According to r2SCAN, SrEuAu2P2 (P-3m1) has an enthalpy of formation of -1.06 eV/atom.
According to r2SCAN, Tm2Rh3Ge5 (C2/c) has an enthalpy of formation of -0.80 eV/atom.
At the r²SCAN+rVV10 level, C45H27EuO6 (P1) shows an enthalpy of formation of -0.19 eV/atom.
At the r2SCAN level, Ag3ReBr2F6 (C2/m) shows an enthalpy of formation of -1.54 eV/atom.
According to r2SCAN, PbCd2UO6 (R-3) has an enthalpy of formation of -2.05 eV/atom.
At the r2SCAN level, MgIrSn3 (C2/m) shows an enthalpy of formation of -0.19 eV/atom.
At the r2SCAN level, Nd3SbO7 (Cmcm) shows an enthalpy of formation of -3.10 eV/atom.
At the r2SCAN level, Na2AgNpO6 (C2/m) (remark: Its Ag is formally divalent, but has no moment here. Opposed spins weren't tried, and may lie lower and have a far wider gap, so this state and its values may be false) shows an enthalpy of formation of -1.84 eV/atom.